{"formula": "orthorhombic lutetium tantalate", "sg": "Cmmm", "xc": "r2SCAN meta-GGA", "calculated E_g (direct) [eV]": 3.192}
{"formula": "rhombohedral Ti-Mo-Co compound Ti3Mo3Co7", "sg": "R3m", "xc": "EAM (force field)", "remark": "without LO-TO splitting", "ω_max(Γ) [cm^-1]": 374}
{"formula": "LiNbO3", "sg": "P21/c", "case": "-0.75% uniaxial strain along [100]", "xc": "PET-OMAD-S (machine-learned potential)", "total energy per atom referenced to zero strain [meV atom⁻¹]": 0.129, "uniaxial stress σ (positive in tension) [GPa]": -0.473}
{"formula": "orthorhombic ordered Sn0.5Si0.5O2", "sg": "Cmmm", "case": "biaxial ε_∥ = -1.5%, (001) plane", "xc": "DFT (PBE)", "frequency of the lowest Γ-point optical mode (negative values denote imaginary frequencies) [cm^-1]": 133.5, "average high-frequency dielectric constant": 4.087}
{"formula": "orthorhombic platinum nickel germanide (PtNiGe2)", "sg": "Pmc21", "case": "biaxial ε_∥ = +3.6%, (001) plane", "xc": "DFT (PBE)", "lattice constant a [Å]": 3.727, "b-axis length [Å]": 6.279, "c [Å]": 5.397, "calculated density [g/cm3]": 10.49, "avg. NN distance r_NN [Å]": 2.445, "distance from germanium to the closest atom in its first coordination shell [Å]": 2.431}
{"formula": "calcite-type manganese carbonate", "case": "applied [0001]–[11-20] shear of +3%", "xc": "DFT (PBE)", "remark": "not the ground state", "avg. NN distance r_NN [Å]": 1.472, "distance from manganese to the closest atom in its first coordination shell [Å]": 2.180, "maximum first-shell bond length around manganese [Å]": 2.241}
{"formula": "As2Sb2SeTe5", "case": "sheet", "xc": "HSE06 hybrid DFT", "remark": "doubtful", "ionization potential (IP) [eV]": 4.92}
{"formula": "monoclinic potassium lithium manganese oxide (KLiMn3O6)", "sg": "C2", "xc": "PBE+U", "remark": "doubtful: the run may have ended in a false, metastable or unconverged electronic or spin state", "direction-averaged hole mass m_h (harmonic mean) [m₀]": 2.340, "largest local magnetic moment (spin contribution) [Bohr magnetons]": 3.842}